SevenNet-0 (machine-learned potential) predicts that CdHg3TeSSe2 (space group Amm2) has a shear modulus (Hill average) of 9.50 GPa, a Young's modulus (Hill average) of 26.40 GPa, a Poisson's ratio (Hill average) of 0.390, a longitudinal speed of sound in a polycrystal of 2.770 km/s, a transverse speed of sound in a polycrystal of 1.177 km/s and an elastic Debye temperature of 125.8 K.

DFT (PBEsol) predicts that Pd2Rb4AsP3 (space group Pm, #6) has a shear modulus (Hill average) of 11.98 GPa, a Young's modulus (Hill average) of 30.56 GPa, a highest zone-centre vibration of the computed cell of 479.5 cm⁻¹, an energy of mixing from Rb2PdP2 and Rb2PdAs2 in the Cmcm structure of 2.543 meV/atom, a Poisson's ratio (Hill average) of 0.275 and a longitudinal speed of sound in a polycrystal of 3.029 km/s.

PET-OMAD-S (machine-learned potential) predicts that Mo2V3Nb4 (space group P-3m1, #164) has a shear modulus (Hill average) of 36.97 GPa, a Young's modulus (Hill average) of 103.6 GPa, an elastic constant C11 of 218.7 GPa, an elastic constant C12 of 147.7 GPa, an elastic constant C13 of 154.0 GPa and an elastic constant C33 of 214.8 GPa.

PET-MAD-S 1.6 (machine-learned potential) predicts that Zn3TeO2 (space group Cmc21) has a shear modulus (Hill average) of 31.09 GPa, a Young's modulus (Hill average) of 84.61 GPa, a highest zone-centre vibration of the computed cell of 470.1 cm⁻¹, an energy of mixing from ZnO and ZnTe in the P63mc structure of 165.2 meV/atom, a Poisson's ratio (Hill average) of 0.361 and a longitudinal speed of sound in a polycrystal of 4.780 km/s.

PET-OMAD-S (machine-learned potential) gives CdMgGe2P4 (space group I-4, #82) a shear modulus (Hill average) of 31.35 GPa, a Young's modulus (Hill average) of 81.81 GPa, an elastic constant C11 of 102.1 GPa, an elastic constant C12 of 56.69 GPa, an elastic constant C13 of 55.62 GPa and an elastic constant C33 of 89.47 GPa.

PET-OMAD-S (machine-learned potential) gives Ca2MgS3 (space group Immm, #71) a shear modulus (Hill average) of 40.95 GPa, a Young's modulus (Hill average) of 100.8 GPa, a Poisson's ratio (Hill average) of 0.230, a longitudinal speed of sound in a polycrystal of 6.602 km/s, a transverse speed of sound in a polycrystal of 3.908 km/s and an elastic Debye temperature of 469.3 K.

GFN1-xTB (tight binding) gives GaAl3P3Sb (space group P3m1) a shear modulus (Hill average) of 26.53 GPa, a Young's modulus (Hill average) of 70.68 GPa, an elastic constant C11 of 113.4 GPa, an elastic constant C12 of 55.76 GPa, an elastic constant C13 of 37.82 GPa and an elastic constant C33 of 143.1 GPa.

MACE-MPA-0 (machine-learned potential) gives Cu3ScLuLa (space group I4/mmm, #139) a shear modulus (Hill average) of 33.81 GPa, a Young's modulus (Hill average) of 87.41 GPa, an elastic constant C11 of 119.3 GPa, an elastic constant C12 of 35.07 GPa, an elastic constant C13 of 50.01 GPa and an elastic constant C33 of 125.2 GPa.